DFT results

compound & functional & remark & result \\
\hline
single Hf atom on freestanding 1H-NbS₂ monolayer with one S vacancy in the top S layer & r2SCAN+rVV10 on rev-vdW-DF2 geometries & not checked against measurements; noisy, as this method makes the sheet falsely magnetic & barrier to pass through the sheet from where it lands (from above) 1.72 eV; barrier to pass through the sheet from where it lands (from below) 2.00 eV \\
individual Pd atom on free-standing graphene with a pore-6 defect (six atoms of one ring removed), its 6 edge atoms each decorated with a single H & rev-vdW-DF2 on r2SCAN+rVV10 geometries & not checked against measurements & barrier to pass through the sheet from where it lands 0.81 eV \\
single Li atom on freestanding 1H-MoSe₂ monolayer with one Se vacancy in the top Se layer & HSE06+rVV10 on r2SCAN+rVV10 geometries & not checked against measurements; the top is a crossing of two electronic states & barrier to pass through the sheet from where it lands (from above) 3.44 eV; barrier to pass through the sheet from where it lands (from below) 3.13 eV \\
isolated aluminum atom on a free-standing hexagonal BN monolayer with a single nitrogen vacancy & RPBE on r2SCAN+rVV10 geometries & not checked against measurements & barrier to pass through the sheet from where it lands (from above) 2.67 eV; barrier to pass through the sheet from where it lands (from below) 2.68 eV \\
one Ti atom on free-standing monolayer h-BN with a single B vacancy, at 2% biaxial tension & HSE06+rVV10 on r2SCAN+rVV10 geometries & not checked against measurements; leaving the opening costs more & barrier to pass through the sheet from where it lands 0.97 eV \\
Sb/GaSe monolayer with one upper-face Se monovacancy (one Sb atom, no substrate) & HSE06+rVV10 on r2SCAN+rVV10 geometries & not checked against measurements; may not be converged & barrier to pass through the sheet from where it lands (from above) 3.93 eV; barrier to pass through the sheet from where it lands (from below) 0.63 eV \\
one Zr atom on free-standing pristine graphene & RPBE on r2SCAN+rVV10 geometries & not checked against measurements; assumes that the spin changes freely & barrier to pass through the sheet from where it lands 6.46 eV \\
one Sc atom on free-standing monolayer GaS with one S vacancy in the upper face & rev-vdW-DF2 on r2SCAN+rVV10 geometries & not checked against measurements; a trap on the path costs more to leave; from below, a trap on the path costs more to leave; leaving the opening costs more & barrier to pass through the sheet from where it lands (from above) 1.32 eV; barrier to pass through the sheet from where it lands (from below) 0.67 eV \\
Y adatom on free-standing graphene with a divacancy having 4 edge C atoms substituted by O & rev-vdW-DF2 on r2SCAN+rVV10 geometries & not checked against measurements; a trap on the path costs more to leave; leaving the opening costs more & barrier to pass through the sheet from where it lands 1.03 eV \\
single Ru atom on freestanding monolayer 1H-MoSe₂ with an O_Se substitutional defect in the upper face & r2SCAN+rVV10 & not checked against measurements; a trap on the path costs more to leave; from below, a trap on the path costs more to leave; assumes that the spin changes freely & barrier to pass through the sheet from where it lands (from above) 1.05 eV; barrier to pass through the sheet from where it lands (from below) 1.21 eV \\
one Bi atom on a free-standing 1H-WS₂ sheet with a WS3 vacancy complex cut from the top side, three S neighbours of the missing W being absent & r2SCAN+rVV10 & not checked against measurements & barrier to pass through the sheet from where it lands (from above) 1.88 eV; barrier to pass through the sheet from where it lands (from below) 1.80 eV \\
one Sn atom on unsupported 1H-MoS₂ monolayer with three S columns removed around a single ring & RPBE on r2SCAN+rVV10 geometries & not checked against measurements; leaving the opening costs more & barrier to pass through the sheet from where it lands 2.78 eV \\
isolated cobalt atom on a free-standing hexagonal BN monolayer with a single boron vacancy & HSE06+rVV10 on r2SCAN+rVV10 geometries & not checked against measurements; assumes that the spin changes freely; leaving the opening costs more & barrier to pass through the sheet from where it lands 0.95 eV \\
one Ru atom on free-standing graphene with a single C vacancy, at 6% biaxial tension & HSE06+rVV10 on r2SCAN+rVV10 geometries & not checked against measurements; assumes that the spin changes freely; leaving the opening costs more & barrier to pass through the sheet from where it lands 1.42 eV \\
one W atom on free-standing pristine monolayer GaSe & RPBE on r2SCAN+rVV10 geometries & not checked against measurements; the top is a crossing of two electronic states; a trap on the path costs more to leave & barrier to pass through the sheet from where it lands 0.34 eV \\
one Pt atom on free-standing monolayer 1T-SnS2 with two S vacancies, one in each face and as close as they can be & rev-vdW-DF2 on r2SCAN+rVV10 geometries & not checked against measurements & barrier to pass through the sheet from where it lands 1.39 eV \\